First-principles data

Calculations on Ca$_{2}$Ag$_{3}$Sn [Fmmm, #69] with r²SCAN yield an imaginary part of the dielectric constant due to interband transitions at 3 eV of 4.8 and an imaginary part of the dielectric constant due to interband transitions at 5 eV of 4.5.